DFT results

With PET-MAD-S 1.6 (machine-learned potential), we obtain for a neutral Bi self-interstitial in Ge3Bi2S6 (R3m) (33-atom supercell, referenced to the pure elements) (remark: doubtful: it includes the strain energy of another functional's geometry) a defect formation energy of 0.93 eV.
With DFT-PBEsol, we obtain for a neutral missing Rh atom in Rh2Cu (P-3m1) (rhodium-rich, 27 atoms/cell) a defect formation energy of 1.98 eV.
With r2SCAN+rVV10, we obtain for neutral H in an interstitial position in SrCaHf2O6 (Imm2) (30-atom supercell, referenced to the pure elements) a defect formation energy of 3.19 eV.
With DFT-PBEsol, we obtain for neutral He in an interstitial position in Ag6NiF8 (R-3) (30-atom supercell, referenced to the pure elements) a defect formation energy of 0.50 eV.
Calculations on a neutral Nb-on-Ga antisite defect in Nb3Ru4Ga (R-3m) (32-atom supercell, referenced to the pure elements) with r2SCAN+SOC yield a defect formation energy of 1.48 eV.
Calculations on a neutral missing F atom in PdNF (P-1) (36-atom supercell, referenced to the pure elements) with DFT (r2SCAN) (remark: doubtful: it relaxed to a cell whose proportions differ from the given one's by over 8%) yield a defect formation energy of 3.36 eV.
With r2SCAN+D4, we obtain for a neutral missing P atom (site 1 of 2) in cadmium pyrophosphate (P-1) (44-atom supercell, referenced to the pure elements) (remark: doubtful: it includes the strain energy of another functional's geometry) a defect formation energy of 11.59 eV.
With DFT (LDA), we obtain for a neutral Cr vacancy in VWCr2 (Fm-3m) (32-atom cell, from the pure elements) (remark: doubtful: it includes the strain energy of another functional's geometry) a defect formation energy of 3.28 eV.
With DFT (LDA), we obtain for a neutral Ti vacancy (site 1 of 3) in Ti3Si5C8 (Pm) (32-atom cell, from the pure elements) (remark: doubtful: it includes the strain energy of another functional's geometry) a defect formation energy of 3.74 eV.
Calculations on a neutral missing Y atom (next to 3 Al, 1 Ga and 7 Y) in Y8GaAl2 (P-1) (33-atom supercell, referenced to the pure elements) with PET-OMAD-S (machine-learned potential) yield a defect formation energy of 1.43 eV.
Calculations on a neutral O vacancy (next to 4 Mg and 2 V) in Mg3VO4 (P2/c) (32-atom cell, from the pure elements) with hybrid DFT (HSE06) (remark: doubtful: it includes the strain energy of another functional's geometry) yield a defect formation energy of 6.31 eV.
With r2SCAN+SOC, we obtain for a neutral missing Al atom (next to 6 Al, 2 Ru and 4 W) in W2RuCuAl4 (Pmm2) (32-atom supercell, referenced to the pure elements) a defect formation energy of 2.56 eV.
Calculations on a neutral Ba vacancy (site 1 of 2) in Ba3ZrCr2O9 (P-3m1) (30-atom cell, from the pure elements) with DFT (r2SCAN) (remark: doubtful) yield a defect formation energy of 8.21 eV.
With DFT-PBEsol, we obtain for a neutral W-on-In antisite defect in Ti2WIn (P4/mmm) (32-atom supercell, referenced to the pure elements) a defect formation energy of 1.38 eV.
With PET-OMAD-S (machine-learned potential), we obtain for a neutral missing Ir atom in Ta2IrGa3 (P63/mmc) (36-atom supercell, referenced to the pure elements) a defect formation energy of 1.69 eV.
With OFR2, we obtain for a neutral Cd-on-Te antisite (site 3 of 3) in Cd4SeTe3 (Pc) (32-atom cell, from the pure elements) (remark: doubtful: it includes the strain energy of another functional's geometry) a defect formation energy of 2.75 eV.
Calculations on a neutral Ga self-interstitial in NaBaGaF6 (P312) (27-atom supercell, referenced to the pure elements) with hybrid DFT (HSE06) yield a defect formation energy of 2.99 eV.
With DFT-PBEsol, we obtain for a neutral Pt-on-Ca antisite defect in CaPt4Al6 (P-6m2) (66-atom supercell, referenced to the pure elements) a defect formation energy of 2.93 eV.
Calculations on a neutral missing N atom (site 5 of 5) in Ga4Al3N5P2 (Cm) (28-atom supercell, referenced to the pure elements) with SOGGA (remark: doubtful: it includes the strain energy of another functional's geometry) yield a defect formation energy of 3.11 eV.
Calculations on a neutral missing Cu atom in CuGa4Al (I4/mcm) (24-atom supercell, referenced to the pure elements) with PET-OMat-S (machine-learned potential) yield a defect formation energy of 0.51 eV.
Calculations on a neutral missing Y atom (site 1 of 2) in Y2Sc3AlN6 (C2) (48-atom supercell, referenced to the pure elements) with r2SCAN+D3(BJ) yield a defect formation energy of 9.09 eV.
Calculations on a neutral Te vacancy (site 7 of 7) in W4STe7 (P3m1) (36-atom cell, from the pure elements) with rVV10 yield a defect formation energy of 2.30 eV.
Calculations on a neutral In-on-Zn antisite in Zn2In3 (P63/mmc) (30-atom cell, Zn-rich) with r2SCAN+D3(BJ)-ATM+SOC (remark: doubtful: it includes the strain energy of another functional's geometry) yield a defect formation energy of -0.01 eV.
With DFT-PBEsol, we obtain for neutral H in an interstitial position in Sr2Ir3CuGa4 (P-4m2) (30-atom supercell, referenced to the pure elements) a defect formation energy of -0.03 eV.